DFT results

HSE06 hybrid DFT predicts that a H–Zr defect pair (H_i–Zr_Al) in wurtzite AlN in P6_3mc, hexagonal (charge -1, spin 1/2, about Cs symmetry, nucleus: N with 3 Al at 1.81 to 1.90 Å and 1 Zr at 2.09 Å, 2.09 Å from the atom with the most spin, mean of 2 alike) has a p-projected spin magnetization within the atom's PAW sphere of 0.011 electrons.
HSE06 hybrid DFT gives a substitutional Bi impurity at the Ga site (Bi_Ga) in monoclinic Ga2O3 (charge +1, spin 1/2, on the Ga site with 6 O at a mean 2.00 Å, about Cs symmetry, nucleus: O with 3 Ga at 1.89 to 2.12 Å and 1 Bi at 2.25 Å, 2.25 Å from the atom with the most spin, mean of 2 alike) a p-projected spin magnetization within the atom's PAW sphere of 0.079 electrons.
HSE06 hybrid DFT gives Mg on Hf's site next to W on Hf's site in monoclinic HfO2 in P21/c (charge -2, spin 1, about C1 symmetry, nucleus: O with 2 Hf at 2.04 to 2.09 Å and 1 W at 2.06 Å, 2.06 Å from the atom with the most spin) a p-projected spin magnetization within the atom's PAW sphere of 0.022 electrons.
HSE06 hybrid DFT predicts that Al on Hf's site next to Y on Zr's site in HfZrO4 in Pc (polar orthorhombic phase, Hf and Zr in alternate (001) planes, charge -1, spin 1/2, about C1 symmetry, nucleus: O with 2 Hf at 2.02 to 2.22 Å and 1 Zr at 2.18 Å, 2.59 Å from the atom with the most spin) (remark: this charge is never the stable one) has a p-projected spin magnetization within the atom's PAW sphere of 0.064 electrons.
HSE06 hybrid DFT predicts that Ge on Zr's site next to interstitial F in monoclinic ZrO2 in P21/c (charge 0, spin 1/2, about C1 symmetry, nucleus: O with 1 O at 2.07 Å and 3 Zr at 2.10 to 2.16 Å, 2.07 Å from the atom with the most spin) (remark: a lower, rearranged state exists) has a p-projected spin magnetization within the atom's PAW sphere of 0.314 electrons.
HSE06 hybrid DFT predicts that a vacancy–Y defect pair (V_O–Y_Al) in alpha-Al2O3 (charge -1, spin 1/2, about C1 symmetry, nucleus: O with 3 Al at 1.80 to 1.92 Å and 1 Y at 2.27 Å, 2.27 Å from the atom with the most spin) has a p-projected spin magnetization within the atom's PAW sphere of 0.016 electrons.
HSE06 hybrid DFT predicts that a Hf–F defect pair (Hf_Ge–F_O) in α-quartz GeO2 (charge 0, spin 1/2, about C1 symmetry, nucleus: O with 1 Ge at 1.73 Å and 1 Hf at 1.93 Å, 3.39 Å from the atom with the most spin) (remark: this charge is never the stable one) has a p-projected spin magnetization within the atom's PAW sphere of 0.008 electrons.
HSE06 hybrid DFT predicts that a H–H defect pair (H_i–H_i) in cubic Y2O3 (charge -1, spin 1/2, about C3 symmetry, nucleus: O with 4 Y at 2.25 to 2.31 Å and 1 H at 2.53 Å, 2.53 Å from the atom with the most spin, mean of 3 alike) (remark: this charge is never the stable one) has a p-projected spin magnetization within the atom's PAW sphere of 0.039 electrons.